First-principles data

According to B3LYP, Fr2AsOF5 in I4mm (under 6 GPa) has a calculated band gap of 5.3 eV.
At the GW (G₀W₀@HSE06) level, Cs2BaSrTe2F2 in P4mm shows a calculated band gap of 2.7 eV.
According to vdW-DF2, CsSbTe2 in R3m has an E_form of -0.6 eV atom⁻¹.
At the PBEsol level, TaVMn in Imma shows a lattice constant a of 4.918 angstrom, a b lattice parameter of 4.924 angstrom, a cell parameter along the c axis of 6.760 angstrom, a density ρ of 11.64 g cm⁻³ and a mean distance to the closest neighbouring atom of 2.547 angstrom.
At the PBEsol level, ZrMnPd6 in P4/mmm (remark: without LO-TO splitting) shows a highest-frequency Γ mode without LO–TO splitting of 213 cm-1.
At the PET-OMat-S (machine-learned potential) level, Zr2ReTe6 in C2/m (remark: doubtful: it includes the strain energy of another functional's geometry) shows an E_form of -0.5 eV atom⁻¹.
According to SevenNet-0 (machine-learned potential), GeP2 in Pa-3 has a volume per atom of 18 Å3/atom.
According to r2SCAN, NbCo in P2/m has a volume per atom of 14 Å3/atom.
At the HSE06 level, ordered Sn0.45Ge0.15Si0.4 in C2 (+2% strain along the [001] axis, no transverse cell relaxation) shows a calculated band gap of 0.4 eV.
According to HSE06, Ca3HfGeO7 in I4mm (lattice fixed to that of Sr3HfGeO7) has a calculated Eg (direct) of 4.305 eV.
At the PBEsol level, Fe6GaCd in P4/mmm (remark: doubtful: the cell is unstable against strain in DFT) shows an elastic stiffness c44 of 124.1 GPa and a ν_VRH of 0.352.
At the r2SCAN level, Heusler MnPd2In shows a volume per atom of 16 Å3/atom.
At the HSE06 level, BaOsGeO6 in P-31m shows a calculated band gap of 0.0 eV.
According to r2SCAN, TiPdGe in P-62m (+2% strain applied along the [1-100] axis) has a density of states within about 0.2 eV of the Fermi energy of 0.411 states/eV per atom, a strain energy per atom of 2.746 meV per atom and a stress along the uniaxial loading direction (positive for tension) of 2.941 GPa.
According to OFR2, Ag7Al in I4/mmm has a density of states within about 0.2 eV of the Fermi energy of 0.284 states/eV per atom.
At the LAK level, InB3N2Sb2 in Pmm2 (remark: doubtful: it includes the strain energy of another functional's geometry) shows an E_form of 0.9 eV atom⁻¹.